formula	case	functional	remark	⁶⁷Zn quadrupole coupling constant (C_Q) [MHz]
amorphous InGaZnO4 cooled from the melt at 3 K/ps	Zn atom (bonded to 3 O and 1 H; to 4 O without the defect; 1.88 Å from the defect) at an O vacancy holding one H (charge -1; as H on metal; the missing O was bonded to 1 Ga and 2 Zn; nearest metals Ga at 1.8 Å, Zn at 2.0 Å, Zn at 2.7 Å, Ga at 3.0 Å and Ga at 3.3 Å)	LAK on r2SCAN geometries	such values missed their lab check; a learned potential made the glass; metals trap two of the electrons, and in HSE06 such forms are almost never as stable as charge +1; includes a lasting rearrangement of the glass	38.1